First-principles data

When Rb3Y2PaTe6 [C2/m, No. 12] is calculated with r2SCAN+rVV10, the Bader volume averaged over Rb sites is 29.5 Å^3, the Bader volume averaged over Y sites is 17.0 Å^3, the Bader volume averaged over Pa sites is 24.6 Å^3 and the Bader volume averaged over Te sites is 49.8 Å^3.

When TlYSnBr6 [P-31c, No. 163] is calculated with r2SCAN+rVV10, the energy above the ground-state hull is 38 meV per atom, the cohesive energy (E_coh) is 3.53 eV per atom, the ρ is 4.52 g/cm^3 and the E_form (SOC) is -1.392 eV per atom.

We ran r2SCAN on Pd7BiSb2 [I4/mmm] and found that its 5s-projected electron count per Sb site in the occupied bands is 1.5, its mean energy of the filled antimony 5s states measured from the Fermi level is -10.49 eV, its 5p-projected electron count per Sb site in the occupied bands is 3.3 and its mean energy of the filled antimony 5p states measured from the Fermi level is -4.34 eV.

We ran r2SCAN+rVV10 on MnAl2Po4 [I-42m] and found that its electron band mass is 0.13 m_0.